First-principles data

Calculations on Ta on Mo's site beside an adatom of H in free-standing monolayer 2H-MoSe2 with HSE06 (remark: the carrier is lower when delocalised; the same atoms are lower as another defect; such values missed their lab check) yield a transition level above valence band (+1/0) of -0.30 eV, a transition level below conduction band (+1/0) of 2.28 eV and a transition level relative to the vacuum level (+1/0) of -6.03 eV.
Calculations on glide on (10-10) with slip vector 1/3[-12-10] in cadmium monosulfide in P6<sub>3</sub>mc (glide-plane interlayer distance 2.35 Å, biaxially stretched by 2% parallel to the slip plane) with PBEsol on r2SCAN geometries (remark: not checked against measurements) yield a unstable stacking fault energy (also relaxed sideways) of 606 mJ/m².
With ωB97X-D3(BJ), we obtain for the product-side complex on the gas-phase silylation pathway from RhCl3 + Si2H6 to Rh(SiH3)Cl2 + SiH3Cl (in the singlet electronic state) a Rh-Cl distance (bond that the reaction breaks) of 3.70 Å, a Rh-Cl Mayer bond order (bond that the reaction breaks) of 0.03, a Si-Si distance (bond that the reaction breaks) of 3.36 Å, a Si-Si Mayer bond order (bond that the reaction breaks) of 0.00, a Rh-Si distance (bond that the reaction forms) of 2.32 Å and a Rh-Si Mayer bond order (bond that the reaction forms) of 0.85.
Calculations on an H atom (neighbours Zn at 1.63 Å (which has 2 O), In at 1.97 Å (5 O); nearest O at 2.86 and 2.88 Å) at an O vacancy holding one H (charge 0; as H on metal; the missing O was bonded to 2 In and 1 Zn; nearest metals Zn at 1.7 Å, In at 2.3 Å, In at 2.4 Å, Ga at 3.2 Å and Ga at 3.7 Å) in a-InGaZnO<sub>4</sub> (low density, 4.75 g/cc) with r2SCAN (remark: not checked against measurements; a learned potential made the glass; this form is never the stable one in HSE06) yield an isotropic ¹H hyperfine coupling of 95 MHz, a principal ¹H hyperfine value (smallest in size) of 91.0 MHz, a principal ¹H hyperfine value (middle in size) of 92.0 MHz and a principal ¹H hyperfine value (largest in size) of 104 MHz.
With HSE06 ΔSCF on r2SCAN+rVV10 geometries, we obtain for an F atom (bonded to Mo; F-Mo 1.83 Å; one of 2 alike) of intact adsorbed MoF6 on OH-terminated m-HfO<sub>2</sub>(-111) (terminal OH: 2.3 nm⁻², bridging OH: 2.3 nm⁻²) (surface coverage 0.76 nm⁻²) (remark: its lab check passed, but had no case like this; partly dissociated, with a bond stretched by over 18%) a core-level F 1s binding energy (from the vacuum level of the adsorbate-free surface, calibrated to one measured line) of 690.13 eV.
With r2SCAN on r2SCAN+rVV10 geometries, we obtain for a C atom (bonded to 3 H and In; one of 3 alike) of intact adsorbed InMe3 on pristine TiN (100) facet (surface coverage 0.86 nm⁻²) (remark: the hole is probably overscreened in this small cell) a Bader charge of C (with the core hole, counting its charge) of -1.26 e and an adsorbate's gain of Bader electrons with the core hole (which overstates the charge transfer) of 0.48.
With LDA, we obtain for N-substituted m-phase HfO<sub>2</sub> (P21/c) with an anion-site N fraction of 3.12% and a compensating O-vacancy fraction of 1.56% (no external stress, supercell composition Hf<sub>32</sub>O<sub>61</sub>N<sub>2</sub>) a mean static permittivity (at fixed strain) of 17.4, a lowest principal static permittivity (at fixed strain) of 14.7, a middle principal static permittivity (at fixed strain) of 18.2 and a highest principal static permittivity (at fixed strain) of 19.4.
With B3LYP-D4/C-PCM with 12 explicit outer waters, we obtain for [Ru(NH<sub>3</sub>)<sub>5</sub>(OH)]+ in water (octahedral coordination, spin singlet) a mean bond length from Ru to ammonia of 2.151 Å, a mean bond length from Ru to hydroxide of 2.191 Å, a number of hydrogen bonds donated to the outer waters of 6 and a number of hydrogen bonds accepted from the outer waters of 2.
Calculations on the reaction N-H* + CoCp2 → N-Co(C5H5)* + CpH (CoCp2 = bis(cyclopentadienyl)cobalt) on amorphous Si<sub>3</sub>N<sub>4</sub> surface with 4.3 NH<sub>2</sub> nm⁻² and 4.3 NH nm⁻² (A = 1.16 nm², P = 10 Pa) with transition-state theory on HSE06-D3(BJ)//r2SCAN+rVV10 (remark: not checked against measurements; its edge-sharing tetrahedra may be unusually reactive; its electronic state is in doubt; one patch of a glass that a learned potential made; the slab has a lower form) yield a Arrhenius activation energy of desorption of the gaseous product (250 °C) of 0.70 eV and a log10 of the rate constant of desorption of the gaseous product in s⁻¹ (250 °C) of 12.6.
Calculations on the removal of one surface atom as SiH2(g) on Si<sub>0.5</sub>Ge<sub>0.5</sub>(100)-(2×1) with one H per dimer atom, at an adsorbed HCl amount of 0.8 nm⁻² (surface area of 1.23 nm² per cell) with r2SCAN+rVV10 (remark: not checked against measurements; a rebuilt layer, which a real surface needn't reach; an upper bound; one random arrangement of the alloy) yield a removal energy (at the easiest site found, with any ligands taken from the surface) of 4.92 eV.
Calculations on polar orthorhombic (Pca21) HfO2 with Sc on 6.25% of the cation sites and compensating vacancies on 1.56% of the O sites ((111) film at +1% biaxial strain, one quasi-random Hf30Sc2O63 cell, single domain, axis 1 the long one and 3 along the polarization as counted from fluorite) with LDA (remark: not checked against measurements) yield a piezoelectric constant d33,f of a clamped film (along its normal) of -0.45 pm/V.
With HSE06-D3//r2SCAN+rVV10, we obtain for InMe3 adsorbed on Si(100)-(2×1), with one Cl on each dimer atom (coverage 0.85 per nm², reacted: split into InC2H6Cl (with Cl from the surface, unbound) and CH3 (on Si), 1 In-C bond opened) (remark: not checked against measurements; other products may be lower) a reactive adsorption energy from the gas (negative if exothermic) of -1.43 eV.
Calculations on amorphous SiO<sub>2</sub> with 2.1 OSiMe3 and 2.1 OH per nm², with adsorbed H<sub>2</sub>S (adsorbed without dissociation, 0.69/nm²) with r2SCAN+rVV10 (remark: one small patch, and a learned potential made the glass; the surface is metastable, as it has a lower form) yield a net Bader charge on the adsorbate of 0.00 e and a vacuum level shift on adsorption of 0.22 eV.
With RPBE//rev-vdW-DF2, we obtain for the reaction Ru(MeCp)2(g) + 6 N2H4(g) → Ru(s) + 12 HCN(g) + 13 H2(g) (remark: this method missed its lab check, putting depositions too far uphill) an electronic reaction energy of 12.01 eV, a reaction free energy with each gas at 1 bar (200 °C) of -3.80 eV, a reaction free energy with each gas at 1 bar (300 °C) of -6.34 eV and a reaction free energy with each gas at 1 bar (400 °C) of -8.91 eV.
With PBEsol on r2SCAN geometries, we obtain for Co diffusion via vacancies in tantalum disilicide in P6<sub>2</sub>22 (Ta-substitutional, in a pair with V_Ta, rich limits at Δμ<sub>i</sub> = 0 or zero vacancy formation energy, whichever is reached first, without other compounds) (remark: the same calculation in r2SCAN missed its lab check; an upper bound; a lower path may be missing; diffusion in real samples may be far faster) an activation energy of diffusion with equilibrium vacancies (Ta-rich) of 8.40 eV and an activation energy of diffusion with equilibrium vacancies (Si-rich) of 6.65 eV.
Calculations on interstitial Co in wurtzite GaN in P63mc (in its lowest form at each charge) with DD-r2SCAN (remark: not checked against measurements) yield a lowest principal value of the elastic dipole (positive if it expands the crystal) (charge +1, Fermi level at the valence band top) of 7.4 eV, a middle principal value of the elastic dipole (positive if it expands the crystal) (charge +1, Fermi level at the valence band top) of 15.1 eV and a highest principal value of the elastic dipole (positive if it expands the crystal) (charge +1, Fermi level at the valence band top) of 15.1 eV.
With r2SCAN+rVV10//rev-vdW-DF2, we obtain for Al(N(CH3)3) adsorbed on Co(0001) (remark: the same calculation in rev-vdW-DF2 missed its lab check) a formation energy (against Al(s), CH4(g), NH3(g) and H2(g)) of 1.35 eV.
With HSE06 on r2SCAN geometries, we obtain for an In atom (bonded to 6 O at 2.09 to 2.26 Å) in amorphous phase of In-Ga-Zn-O with 10:1:1 cation stoichiometry (quenched sample no. 2, free of defects) (remark: such values missed their lab check, which had only other elements; a learned potential made the glass) a quadrupole coupling C_Q of ¹¹⁵In of 204 MHz.
With HSE06 on r2SCAN+rVV10 geometries, we obtain for monoclinic P21/c ZrO<sub>2</sub> with 18.8% cation-site Bi doping and 4.69% of O sites vacant for charge compensation (0 GPa, Zr<sub>26</sub>Bi<sub>6</sub>O<sub>61</sub> quasirandom supercell, single configuration) (remark: not checked against measurements; a more distorted form of the stress-free polar phase is lower) a highest filled level relative to the polar Pca21 phase's (aligned at the anions) of 0.20 eV and a lowest empty level relative to the polar Pca21 phase's (aligned at the anions) of -0.19 eV.
Calculations on the gas-phase dissociative ionization e⁻ + iPr-fmd → (CH3)2CHNCH + NiPr⁺ (rearranged) + 2 e⁻ (parent molecule: the neutral radical of the N,N'-diisopropylformamidinato ligand) with CCSD(T)//ωB97X-D3(BJ) (remark: not checked against measurements) yield a thermochemical threshold energy at 0 K of 10.13 eV.
With r2SCAN, we obtain for an O<sub>2</sub> molecule at an interstitial site in amorphous InGaZnO with an In:Ga:Zn ratio of 3:2:1 (site: beside a void, form at q = 0: triplet O<sub>2</sub>, metal bonds: none on either O, E<sub>C</sub> − E<sub>F</sub> = 0 eV, reference: O<sub>2</sub>(g)) (remark: a learned potential made the glass; not checked against measurements, and a related check on crystals missed; without dispersion; one site in one model) a formation energy (charge 0) of 1.06 eV, a formation energy (charge -1) of 0.57 eV and a formation energy (charge -2) of 0.30 eV.
Calculations on wurtzite AlN with Zn on 25% of the cation sites and Mo on 8.33% of the cation sites (stress-free, one quasi-random Al32Zn12Mo4N48 cell) with r2SCAN+rVV10 yield a mean Bader charge of Al of 2.50 e, a mean Bader charge of Mo of 2.24 e, a mean Bader charge of Zn of 1.11 e and a mean Bader charge of N of -2.13 e.
Calculations on the etch reaction LaF3(s) + 2 Hhfac(g) → LaF(hfac)2(g) + 2 HF(g) of crystalline LaF<sub>3</sub> in P-3c1 with HSE06-D3(BJ)//r2SCAN+rVV10 (remark: only r2SCAN+rVV10 has a lab check's verdict) yield an overall reaction energy per atom removed of 3.39 eV.
With CCSD(T)//ωB97X-D3(BJ), we obtain for e + SiBrI<sub>3</sub> → I + SiBrI<sub>2</sub>+ + 2e (dissociative ionization, gas phase) (remark: not checked against measurements) a thermochemical threshold energy at 0 K of 10.10 eV.